Simulation summary

1. Pt2Bi3 (No. 194), (0001)-oriented surface: r²SCAN E_surf 0.45 J/m²
2. Ba2SrPd (No. 71): r²SCAN calculated density 3.98 g/cc, energy relative to competing phases -11 meV per atom, cohesive energy E_c 2.86 eV per atom, Fermi-level density of states 0.53 per eV per atom
3. ordered ScTe0.5S0.5 (No. 160): r²SCAN shear modulus μ 55 GPa, tensile modulus 136 GPa
4. BaNb7O9 (No. 123): r²SCAN shear modulus μ 131 GPa, tensile modulus 328 GPa
5. Cr(BF4)F (C2/c): DFT (HSE06) E_g (HSE06 starting point for G₀W₀) 4.16 eV
6. Pb3Ga4O12 (No. 2): r²SCAN+rVV10 calculated density 8.38 g/cc, energy relative to competing phases 94 meV per atom, cohesive energy E_c 4.45 eV per atom
7. MgVO3 (No. 63), (111)-oriented surface: r²SCAN ionization energy 4.43 eV
8. B1 YBi: r²SCAN+rVV10 incompressibility 60 GPa
9. BaSi4O9 (No. 150): r²SCAN E_f -3.08 eV per atom
10. CeB2C (No. 166): r²SCAN incompressibility 156 GPa
11. LiLaNi (No. 63): r²SCAN E_f -0.16 eV per atom
12. CuNi3O6 (No. 65): r²SCAN largest site-resolved magnetic moment 0.67 μ_B, saturation magnetic polarisation J_s 0.12 T, absolute value of the spin polarization at E_F 67 %